Computed values

a (010)-oriented orthorhombic Ti3Sn surface (15.6-Å-thick slab) was studied in HSE06, where its density of states within about 0.2 eV of the Fermi level equals 0.691 states/eV per atom.
Within PBEsol, a (100)-oriented Cr2NiB2 surface [Immm] (10.6-Å-thick slab) is found to have a work function of 4.72 eV.
a (110)-oriented V5Mo4 surface [I4/mmm] (19.3-Å-thick slab) was studied in PBEsol, where its surface energy equals 2.95 J/m2.
Within PBEsol, a (010)-oriented ordered Ga0.75Al0.25As0.5Sb0.5 surface [Cm] (6.3-Å-thick slab) is found to have a theoretical band gap of 0.00 eV.
Sc2NS [P63/mmc] was studied in r2SCAN, where its theoretical band gap equals 0.00 eV.
Within r2SCAN, a (10-10)-oriented Sc3As2S surface [P-3m1] (16.3-Å-thick slab) is found to have a work function of 3.90 eV.
Within HSE06, a Nb substitutional on Mo (Nb_Mo) in CsVMo2O8 [P-3] (site fraction 1/6) (remark: doubtful: the cells may differ in a second way, such as a distortion that only some of them made, so their differences needn't come from the stated change) is found to have a theoretical widest gap near the Fermi level of 1.461 eV and a theoretical gap between filled and empty levels of 0.402 eV.
Within LDA, the (001) surface of NaCdAs [Pnma] (4.0 Å film) (remark: doubtful: it includes the strain energy of another functional's geometry) is found to have a surface energy of 0.58 J/m2.
a (110)-oriented LaScAgGa surface [F-43m] (5.1-Å-thick slab) was studied in PBEsol, where its work function equals 2.83 eV.
In the lab, BaMoO4 (I41/a) shows an optical gap of 4.47 eV (scheelite, powder, ball-milled 30 min at 850 rpm, crystallite size 27 nm, UV-Vis absorption). scheelite-type BaMoO4 was studied in DD-RSH-CAM, where its theoretical widest gap near the Fermi level equals 7.671 eV and its theoretical gap between filled and empty levels equals 7.671 eV.
PtAlO4 [I41md] was studied in AM05, where its density of states within about 0.4 eV of the Fermi level equals 0.448 states/eV per atom.
A neutral interstitial H atom (H_i) in Mn2Zn5Ga [Pbam] (32-atom cell, μ_i = μ_i(pure element)) was studied in HSE06 (remark: doubtful: it includes the strain energy of another functional's geometry), where its formation energy equals 0.85 eV.